First-principles data

| compound | symmetry | case | functional | result |
|---|---|---|---|---|
| Ag2CdSnSe4 | I-42m | - | GW (G₀W₀@HSE06) | computed direct band gap 1.11 eV; computed band-gap energy (incl. SOC) 1.05 eV; computed lowest direct energy gap with spin–orbit effects 1.05 eV |
| Sc-Co-Ga compound ScCoGa | P-62m, No. 189 | - | r²SCAN + spin-orbit coupling | Ga orbital moment for magnetization along the c axis 0.000 μB; Ga orbital magnetic moment (spin quantization axis along a) -0.002 μB |
| Ba-Au-Bi compound Ba2AuBi5 | I4mm, No. 107 | 197Au Mössbauer resonance | r²SCAN+rVV10 | Au quadrupole splitting 1.95 mm/s; principal component of the electric field gradient at the gold site 18.3 ×10²¹ V/m²; EFG asymmetry parameter η at the Au site 0.00 |
| Cs1 Er1 O7 P2 | P21/c, No. 14 | 300 K | DFT-r2SCAN | 90% thermal conductivity accumulation frequency 253 cm-1 |